Within LAK on r2SCAN geometries, a Zn atom (with a share of the trapped electrons; neighbours O at 1.89, 2.02 and 2.09 Å; nearest metal In at 2.63 Å; 2.06 Å from the defect) at an O vacancy with one H 2.0 Å away (charge -1; as H on metal; the missing O was bonded to 1 In and 3 Zn; the metals nearest to the vacant site are In at 1.6 Å, Zn at 1.9 Å, Zn at 2.1 Å, Zn at 2.6 Å and Zn at 3.3 Å) in amorphous In-Zn-O with In:Zn = 1:1 (remark: such values missed their lab check; a learned potential made the glass; it may ionize in a larger cell; metals trap two of the electrons, and in HSE06 such forms are almost never as stable as charge +1) is found to have a C_Q(⁶⁷Zn) of -22.9 MHz and an EFG asymmetry parameter η of 0.29.
Pd interstitial in hydrogenated amorphous silicon nitride (a-SiN:H, 20 at.% H) (Fermi level at mid-gap) was studied in r2SCAN meta-GGA (remark: not checked against measurements; the glass is a bond-switching model; the guest binds to a flaw of the glass in some cells), where its energetically favored charge state equals 0.00 e.